First-principles data

Formula & System & Functional & Remark & Result \\
\hline
a 6-atom W cluster on Si(111), with one CH3 on each top Si atom & lowest heaped or upright form & r2SCAN+rVV10 & - & shortest W-W distance in the cluster 2.40 Å; nearest-neighbor distance to a surface H atom 2.10 Å; Bader net charge on the supported cluster (positive = electron-deficient) 0.43 e; net Hirshfeld spin moment of the cluster 1.5 μB; adhesion energy of the cluster to the support, without cluster relaxation energy (positive = attractive) 1.72 eV \\
2-atom W cluster on TiN(111) terminated by a complete F layer at the positions of the next N layer & most stable isomer lying flat on the surface & r2SCAN+rVV10 & an idealized termination; the flat form isn't level & shortest W-W distance in the cluster 2.11 Å; nearest-neighbor distance to a surface F atom 2.34 Å; Bader net charge on the supported cluster (positive = electron-deficient) 0.34 e; net Hirshfeld spin moment of the cluster 0.4 μB; adhesion energy of the cluster to the support, without cluster relaxation energy (positive = attractive) 0.51 eV \\
4-atom W cluster on the Pt(111) surface & most stable isomer lying flat on the surface & r2SCAN+rVV10 & the program warned about an electronic state & shortest W-W distance in the cluster 2.43 Å; nearest-neighbor distance to a surface Pt atom 2.51 Å; Bader net charge on the supported cluster (positive = electron-deficient) 2.31 e; net Hirshfeld spin moment of the cluster 0.6 μB; adhesion energy of the cluster to the support, without cluster relaxation energy (positive = attractive) 14.86 eV \\
a 6-atom W cluster on monolayer h-BN & lowest heaped or upright form & r2SCAN+rVV10 & - & shortest W-W distance in the cluster 2.30 Å; nearest-neighbor distance to a surface N atom 2.34 Å; Bader net charge on the supported cluster (positive = electron-deficient) 0.65 e; net Hirshfeld spin moment of the cluster 0.0 μB; adhesion energy of the cluster to the support, without cluster relaxation energy (positive = attractive) 2.22 eV \\